Calculated properties

## Sn$_{2}$Si$_{3}$Ge$_{5}$ (Cm), neutral silicon vacancy defect (Vac$_{\mathrm{Si}}$) (site 1 of 3), 30-atom simulation cell
DFT (PBE) results
mean radial shift ⟨Δr⟩ of the defect's first neighbours (negative if inward): -0.531 Å
maximum host-atom displacement Δr$_{max}$: 2.001 Å